- silver at the Σ9 (114)[1-10] symmetric tilt grain boundary in fcc rhodium, solute at the Rh site with the most free volume, 1 atom per 1.23 nm²: r²SCAN (remark: this method missed its lab check) energy change on moving the solute from a substitutional site in bulk Rh to the segregation site -0.80 eV